Simulation summary

crystal; system; functional; remark; C_Q (e²qQ/h) of ¹⁷O [MHz]; asymmetry parameter of the nuclear quadrupole interaction
a-InGaZnO4 cooled at a rate of 270 × 10¹² K/s; O atom (bonded to 1 In, 1 Ga and 2 Zn at 1.92 to 2.26 Å), quenched sample no. 3, free of defects; DFT-r2SCAN; "such values missed their lab check; a learned potential made the glass"; -1.00; 0.70